DFT results

- LaRhGa2Al4 (P4/mmm): r²SCAN per-atom electron population of the occupied Ga(4s) states 1.0, mean energy of the filled gallium 4s states measured from the Fermi level -6.94 eV, per-atom electron population of the occupied Ga(4p) states 2.3, mean energy of the filled gallium 4p states measured from the Fermi level -2.96 eV, per-atom electron population of the occupied Al(3p) states 2.0, mean energy of the filled aluminum 3p states measured from the Fermi level -3.58 eV